Crystal; Symmetry; Case; Method; Remark; Result
intermetallic Ti2Pd2In; P4/mbm, No. 127; -; SOGGA; -; mean density of states in a window of roughly ±0.2 eV centred on E_F 0.831 states/eV per atom
intermetallic TiV2Mo; F-43m, No. 216; (110) surface plane, 8.6 Å thick layer; DFT (r2SCAN); -; mean density of states in a window of roughly ±0.2 eV centred on E_F 1.442 states/eV per atom
yttrium selenide (Y3Se2); R-3c, No. 167; -; PBEsol+SOC; -; mean density of states in a window of roughly ±0.2 eV centred on E_F 0.834 states/eV per atom
intermetallic Nb3V; Fm-3m, No. 225; (110) surface plane, 4.5 Å thick layer; optB88-vdW; -; mean density of states in a window of roughly ±0.2 eV centred on E_F 1.502 states/eV per atom
Ca; -; (0001) slab, ~13 Å thick, outermost Ca replaced by Sr; DFT (PBEsol); -; mean density of states in a window of roughly ±0.2 eV centred on E_F 1.516 states/eV per atom
magnesium palladium fluoride (MgPdF4); -; (010) slab, thickness ≈ 13 Å, indexed as {110} in the underlying tetragonal cell, Br substituted for the outermost F; SG4; -; mean density of states in a window of roughly ±0.2 eV centred on E_F 0.869 states/eV per atom
intermetallic WCuAl; P3112, No. 151; -; HISS; -; mean density of states in a window of roughly ±0.2 eV centred on E_F 0.296 states/eV per atom
intermetallic Sc4Pd2CuIn; R-3m, No. 166; -; DFT (PBEsol); -; "mean density of states in a window of roughly ±0.2 eV centred on E_F 0.635 states/eV per atom; arithmetic mean of the Voigt and Reuss shear moduli 36.68 GPa; VRH Young's modulus 98.49 GPa; second-order elastic constant C11 157.2 GPa; second-order elastic constant C12 87.65 GPa; second-order elastic constant C13 69.51 GPa"
intermetallic WNi3Zn2; P4/mmm, No. 123; (110) surface plane, 5.6 Å thick layer; DFT (r2SCAN); -; mean density of states in a window of roughly ±0.2 eV centred on E_F 0.643 states/eV per atom
intermetallic SrMgLaIn; P4mm, No. 99; (110) surface plane, 5.6 Å thick layer; hybrid DFT (HSE06); -; mean density of states in a window of roughly ±0.2 eV centred on E_F 0.814 states/eV per atom
intermetallic CaY2Au3; P4/mmm, No. 123; (101) surface plane, 10.1 Å thick layer; WC; -; mean density of states in a window of roughly ±0.2 eV centred on E_F 0.771 states/eV per atom
CsCl-type NpAs; -; (110) surface plane, 7.3 Å thick layer; DFT (r2SCAN); -; "mean density of states in a window of roughly ±0.2 eV centred on E_F 0.831 states/eV per atom; degree of spin polarisation around E_F 85.15 %; largest on-site spin moment 4.002 μ_B"
D022-TiNi3; -; -; DFT (PBEsol); -; "mean density of states in a window of roughly ±0.2 eV centred on E_F 0.804 states/eV per atom; ⟨v_F⟩ 2.144 10⁵ m/s"
Nb4W5; I4/mmm; (100) surface, 4.8 Å film; DFT (PBEsol); -; mean density of states in a window of roughly ±0.2 eV centred on E_F 1.466 states/eV per atom
intermetallic SrCo2Ga2; P4/nmm, No. 129; (100) surface plane, 8.3 Å thick layer; DFT (r2SCAN); doubtful; "mean density of states in a window of roughly ±0.2 eV centred on E_F 0.629 states/eV per atom; degree of spin polarisation around E_F -3.84 %; largest on-site spin moment 1.738 μ_B"
intermetallic Ti2RuAu; P4/mmm, No. 123; -; hybrid DFT (HSE06); -; "mean density of states in a window of roughly ±0.2 eV centred on E_F 0.669 states/eV per atom; ⟨v_F⟩ 4.296 10⁵ m/s"